Calculated properties

Q: What does HISS give for tetragonal HgPtTi [P4/nmm, No. 129] (applied [100]–[001] shear of +3.6%)?
A: The minimum optical phonon frequency ω_min at the Γ point (imaginary modes negative) is 38.72 cm^-1.

Task: estimate the DFT (PBEsol) result for monoclinic Pb5Se7 [C2/m, No. 12].
Answer: minimum optical phonon frequency ω_min at the Γ point (imaginary modes negative) -25.94 cm^-1

Q: What does HSE06 hybrid DFT give for cubic Ru3TiC [Pm-3m, No. 221] (constrained to the ZrRu3C lattice)?
A: The minimum optical phonon frequency ω_min at the Γ point (imaginary modes negative) is 30.57 cm^-1.

Task: estimate the DFT (PBEsol) result for tetragonal AuIr5 [P4/mmm, No. 123].
Answer: minimum optical phonon frequency ω_min at the Γ point (imaginary modes negative) 67.85 cm^-1

Task: estimate the PET-MAD-S 1.6 (machine-learned potential) result for tetragonal Zn2ZrAl [P4/mmm, No. 123] (remark: doubtful: it relaxed to a cell whose proportions differ from the given one's by over 8%).
Answer: minimum optical phonon frequency ω_min at the Γ point (imaginary modes negative) 138.9 cm^-1

Task: estimate the HSE06 hybrid DFT result for ScAu4 [I4/m] (+2.4% uniaxial strain along [110], other dimensions held).
Answer: minimum optical phonon frequency ω_min at the Γ point (imaginary modes negative) 69.16 cm^-1

Q: What does PBEsol+U give for 2H-ScCuO2 [P63/mmc]?
A: The minimum optical phonon frequency ω_min at the Γ point (imaginary modes negative) is 45.75 cm^-1, the mean electronic dielectric constant ε∞ is 5.261, the directionally averaged long-wavelength refractive index is 2.294 and the Δn (ne − no) is -0.103.

Task: estimate the DFT (PBEsol) result for Mn3FeNi2 [P4/mmm] (-3% biaxial strain in the (110) plane).
Answer: minimum optical phonon frequency ω_min at the Γ point (imaginary modes negative) 141.7 cm^-1